First-principles data

## Al7 In1 N8 (#8), Ce_{Al}, ordered alloy, Wyckoff position 2a, coordinated by 4 N at an average distance of 1.91 Å, chemical potentials referenced to the elemental phases
rev-vdW-DF2 with HSE06 band edges results
remark: not converged with the cell's size; not checked against measurements
formation energy (EF = Eg/2): 2.19 eV
thermodynamically stable charge state at EF = E_VBM + Eg/2: 1 e

## transition state of the gas-phase protolysis Hf(N(CH3)2)3Cp + N2H4 → Hf(N(CH3)2)3(NH2NH) + CpH, reaction path with spin multiplicity 1
ωB97X-D3(BJ) results
incipient H–C bond distance: 1.32 Å
forming-bond H-C Mayer BO: 0.58

## amorphous Ga-Zn-O with Ga:Zn = 1:2, O atom (bonded to 1 Ga and 3 Zn; 2.91 Å from the defect) at interstitial H (charge -1; as a hydroxyl; nearest metals Zn at 2.2 Å, Zn at 2.4 Å, Zn at 2.5 Å, Zn at 2.6 Å and Zn at 2.7 Å)
LAK on r²SCAN geometries results
remark: such values missed their lab check; a learned potential made the glass; metals trap two of the electrons, and in HSE06 such forms are almost never as stable as charge +1; includes a lasting rearrangement of the glass
¹⁷O quadrupole coupling C_Q (eQV_zz/h): -2.49 MHz

## adsorbate-free monoclinic HfO2(-111) surface, ordered monolayer of the carboxylic acid C12H25NO2 (R-COOH → RCOO* + H*, R = 11-aminoundecyl, H* on a surface anion)
rev-vdW-DF2 results
remark: this kind of calculation missed its lab check
surface coverage giving the lowest energy per molecule, out of 2.29 and 4.58: 2.29 molecules/nm²

## amorphous Ga2O3, Ga atom (bonded to 4 O; to 5 O without the defect; 3.67 Å from the defect) at an O vacancy (charge 0; the missing O was bonded to 4 Ga; nearest metals Ga at 2.0 Å, Ga at 2.1 Å, Ga at 2.3 Å, Ga at 2.3 Å and Ga at 3.1 Å)
HSE06 on r²SCAN geometries results
remark: such values missed their lab check; a learned potential made the glass
quadrupole interaction constant C_Q of the ⁷¹Ga nucleus: 17.1 MHz

## amorphous phase of In-Ga-Zn-O with 3:1:1 cation stoichiometry, O atom (bonded to 3 In; 2.76 Å from the defect) at interstitial H (charge -1; as H on metal; nearest metals Zn at 1.6 Å, In at 1.9 Å, In at 2.3 Å, Zn at 3.0 Å and Zn at 3.5 Å)
DFT (r2SCAN) results
remark: not checked against measurements; a learned potential made the glass; usually not the lowest form at this charge; without the cell's charged background, about 0.2 eV higher per unit of positive charge; with the core hole its sign may differ
initial-state O 1s core-level binding energy shift relative to the O average in the defect-free film: -0.50 eV
O 1s BE shift (initial state only, same atom, defective minus pristine): -0.01 eV

## scandium- and hydrogen-doped tetragonal Hf0.5Zr0.5O2 (space group P42/nmc) with Sc on 6.25% of the cation sites and H on 3.12% of the anion sites, fully relaxed Hf15Zr15Sc2O62H2 supercell, one special quasi-random structure
DFT-LDA results
remark: the same calculation in r2SCAN+rVV10 missed its lab check
mean static k value at fixed strain: 43.2
smallest principal static relative permittivity, strain-clamped: 19.8
second-largest principal static permittivity at constant strain: 53.2
largest principal static relative permittivity ε^S: 56.7

## parallel bilayer of MoSi2N4 in AbBcBbA AbBcBbA stacking, P = 1 GPa along the layer normal, ABC notation starting at the bottom, uppercase for anion sites
HSE06-D3(BJ) on r²SCAN+rVV10 geometries results
remark: not checked against measurements; sensitive to the layer spacing, which this method didn't relax
energy (enthalpy) relative to AbBcBbA BcCaCcB stacking: 107.74 meV per unit cell